C on Si's site near the interface of nitrided SiO2 on 4H-SiC(11-20), 2.3 Å into the 4H-SiC from interface 2, at a site bonded to 3 C + 1 N; HSE06 hybrid DFT (remark: one site in one model; one charge is only metastable; this method missed its lab check; includes rebonding); vertical level above valence band of 4H-SiC (charge -1 to 0) 1.85 eV; relaxation energy after the vertical transition (charge -1 to 0) 1.44 eV; mass-weighted displacement ΔQ between the charge states (0/-1) 5.4 amu^½ Å